First-principles data

With r2SCAN with HSE06 band edges, we obtain for Cl on O's site in BaNb2O6 (Pbam) (site 4h at 0.2 0.54 0.5) (remark: further charges may be stable) a free-to-bound emission linewidth at room temperature (hole capture in charge state 0) of 0.62 eV.

With r2SCAN with HSE06 band edges, we obtain for the point defect v$_{Zn}$ in Ga$_2$ZnGeN$_4$ (I-42m) a PL band width W(300 K) for electron capture by the -1 state of 0.47 eV.

Calculations on the point defect Te$_{Cd}$ in magnesium cadmium telluride MgCdTe$_2$ (Pmn2$_1$) with r2SCAN+rVV10 with HSE06 band edges yield a free-to-bound emission linewidth at room temperature (hole capture in charge state -2) of 0.32 eV.

Calculations on the point defect F$_{O}$ in silver tungsten oxide Ag$_2$W$_2$O$_7$ (P-1) (atomic position 2i: 0.17, 0.51, 0.7) with r2SCAN with HSE06 band edges (remark: further charges may be stable) yield a free-to-bound emission linewidth at room temperature (hole capture in charge state 0) of 0.52 eV.